| Formula | Symmetry | Case | Theory | Remark | Result |
|---|---|---|---|---|---|
| cluster of 2 Rh atoms on Si(100)-(2×1) whose dimers each bear one OH group and one H atom, with the OH groups confined to one side of the row | - | lowest-energy motif found, surface reactions not excluded | PBEsol | the same calculation in r2SCAN+rVV10 missed its lab check; may include a change of the surface itself; an atom lies within the surface; it reacts with the surface, and a lower structure may well be missing | binding energy per atom relative to isolated adatoms (positive = bound) 0.13 eV |
| SiO2 on Si(001) under 1.5% biaxial tension | - | Si atom (bonded to 1 O at 1.66 Å and 2 Si at 2.38 Å; 1.5 Å from the defect's centre; 0.9 Å into the Si from the interface) at an O vacancy (charge 0; 0.3 Å into the Si from the interface) in a stack | HSE06 ΔSCF | atoms' shifts narrowly missed their lab check; one small model of the interface; the frozen core made Si's shifts 12% too large in test molecules | Si 2p core-level binding-energy shift ΔEB from the average peak position inside the pristine silicon 1.17 eV |
| Ga–O bond cleavage in the Ga silicate cluster model [Ga(OH)3-OSi(OH)3]⁻ by HF2⁻ in aqueous solution | - | 3 additional explicit water molecules, 1 M etchant, pathway in which the metal first binds the incoming group | ωB97M-V/C-PCM//B3LYP-D4 | this method missed its lab check; the change with temperature is unreliable; continuum solvation is poor at so high a charge; the metal has fewer neighbors than in many solids, so may react far more easily than its film; the metal may hold too few waters; ωB97M-V's barriers on metals are below measured ones; forms with a further bridge, which can be much lower, were left out | common logarithm of the transition-state theory (TST) rate per bond per second in 1 molar etchant at 80 °C 6.5 |
| a-InGaZnO4 (low density, 5.24 g/cc) | - | Zn atom (bonded to 4 O; 3.95 Å from the defect) at an O vacancy holding two H (charge 0; as two H on metals; the missing O was bonded to 2 Ga and 2 Zn; nearest metals Ga at 1.8 Å, Zn at 2.1 Å, Ga at 2.7 Å, Zn at 2.7 Å and Zn at 3.6 Å) | HSE06 on r²SCAN geometries | such values missed their lab check; a learned potential made the glass; includes a lasting rearrangement of the glass | ⁶⁷Zn quadrupolar coupling constant C_Q -24.3 MHz |
| amorphous Ga-Zn-O with Ga:Zn = 1:1 | - | O atom (bonded to 1 Ga and 3 Zn; 2.96 Å from the defect) at interstitial H (charge -1; as a hydroxyl; nearest metals Ga at 2.2 Å, Ga at 2.4 Å, Zn at 2.4 Å, Zn at 2.6 Å and Zn at 2.7 Å) | r2SCAN | such values missed their lab check; a learned potential made the glass; metals trap two of the electrons, and in HSE06 such forms are almost never as stable as charge +1; includes a lasting rearrangement of the glass | ¹⁷O quadrupolar coupling constant C_Q 3.47 MHz; quadrupolar asymmetry parameter ηQ 0.07 |
| the gas-phase reaction SiH3(StBu) → SiH3(SH) + Me2C=CH2 | - | - | PBE0-D3(BJ) | - | imaginary frequency of the transition state (absolute value) 984 cm-1; TS C-H bond distance (cleaving bond) 1.200 Å; TS S-C bond distance (cleaving bond) 2.922 Å; transition-state S-H bond length (bond being formed) 1.986 Å |
| reaction of SiF2(NHSiH3)2 with H2O in water to give SiH3(NH2) and SiF2(OH)(NHSiH3) | - | 1 M undissociated species in pure water, implicit solvent only | r²SCAN-D4/SMD//B3LYP-D4 | checked against only a few measurements | free-energy change ΔG from reactants to products at 25 °C -36.4 kJ mol⁻¹ |
| cation-codoped polar orthorhombic HfO2 containing In (12.5% of cation sites) and Ta (12.5% of cation sites) | - | unstressed, disorder represented by a single Hf24In4Ta4O64 quasirandom cell | r²SCAN+rVV10 | not checked against measurements | calculated bandgap energy (counting any defect levels) 4.14 eV |
| α-Al2O3 | R-3c | Ge on Al's site next to a vacancy of O, in its lowest form at each charge | HSE06 | not checked against measurements | variation in defect formation energy with Fermi level at the top of the valence band, charge state -1, isotropic volume change of -1.5% 220 meV; variation in defect formation energy with Fermi level at the top of the valence band, charge state -1, isotropic volume change of +1.5% -226 meV; change in defect formation energy at +2% biaxial strain in the (001) plane for charge state -1, with the Fermi level at the VBM -746 meV; change in defect formation energy at -1% strain under uniaxial stress along [100] for charge state -1, most favorable orientation, Fermi level at the VBM 71 meV; change in defect formation energy at +1% strain under uniaxial stress along [100] for charge state -1, most favorable orientation, Fermi level at the VBM -139 meV |
| surface-bound MoI3 on silicon-terminated tetragonal MoSi2(112) | - | - | RPBE//rev-vdW-DF2 | the same calculation in rev-vdW-DF2 missed its lab check | surface binding energy of the adsorbate, Eb (negative if bound) -3.98 eV; ΔEf (vs. Mo(s), HI(g), H2(g)) -3.63 eV |
| antiparallel bilayer of SnS2 on H-MoTe2 in AbA CbA stacking | - | stacking listed bottom to top, anions in uppercase, layers strained to a common in-plane lattice constant | HSE06-D3(BJ) on r²SCAN+rVV10 geometries | not checked against measurements; sensitive to the layer spacing, which this method didn't relax | relative stacking energy (AbA BaC set to zero) 14.04 meV per unit cell |
| clean Cu(100) | - | ordered monolayer of the thiol C11H24OS (R-SH → RS* + ½ H2, R = 11-hydroxyundecyl), coverage 4.51 molecules nm⁻², 2 per surface cell | rev-vdW-DF2 | this kind of calculation missed its lab check; without the metal adatoms that real thiolates bind | film thickness from the topmost atom of the uncoated substrate to the topmost atom of the monolayer, ignoring hydrogen 14.0 Å |
| a-Si3N4 surface bearing 4.3 NH2 groups and 4.3 NH groups per nm² | - | reaction [C7H5O2]* + Ru(EtCp)2 → EtCp* + [C7H5O2]Ru(EtCp) (Ru(EtCp)2 = bis(ethylcyclopentadienyl)ruthenium) at a full inhibitor layer of benzoic acid (bound by PhCOOH + NH2* → C7H5O2* + NH3; 4.3 per nm²), surface cell area 1.16 nm², p = 10 Pa | transition-state theory on HSE06-D3(BJ)//r²SCAN+rVV10 | not checked against measurements; from a constrained structure, not a true saddle; its edge-sharing tetrahedra may be unusually reactive; one patch of a glass that a learned potential made; the final products' energy is unknown; the slab has a lower form; with estimated vibrations | log10 of the net rate per site in s⁻¹ at 150 °C, ignoring competing reactions -124.5; log10 of the net rate per site in s⁻¹ at 250 °C, ignoring competing reactions -101.0; log10 of the net rate per site in s⁻¹ at 350 °C, ignoring competing reactions -85.0 |
| CaAl4 | I4/mmm, No. 139 | Al on Ca's site paired with one Ca vacancy | PBEsol + transition-state theory with r²SCAN vibrations | the same calculation in r2SCAN missed its lab check on diffusion in compounds; a lower path may exist | lg D of the defect itself, ⊥ c, 300 °C, D in cm² s⁻¹ -19.6 |
| amorphous In-Zn oxide (In:Zn = 1:2) | - | Zn atom (bonded to 4 O; 3.58 Å from the defect) at interstitial H (charge +1; as a hydroxyl; nearest metals Zn at 2.5 Å, Zn at 2.6 Å, In at 2.6 Å, In at 2.6 Å and Zn at 2.8 Å) | r2SCAN | such values missed their lab check; a learned potential made the glass | ⁶⁷Zn quadrupolar coupling constant C_Q 19.2 MHz; quadrupolar asymmetry parameter ηQ 0.38 |
| amorphous SiO2 (4.1 F nm⁻²) | - | ligand transfer F* + SiCl4 → Cl* + SiFCl3, which hands Cl to a top Si atom (originally bonded to 3 O and 1 F), 1.45 nm^2 surface supercell | ωB97M-V//r²SCAN+rVV10 with a CCSD(T) cluster correction | r2SCAN+rVV10 missed its lab check on barriers; one patch of a glass that a learned potential made | Ea from the adsorbed state 2.36 eV; energy of the TS referenced to the separated reactants 1.81 eV; Ea,rev (from the adsorbed products) 1.98 eV; effective activation energy Ea,eff (largest uphill climb from any state to a later one, desorption included) 2.36 eV |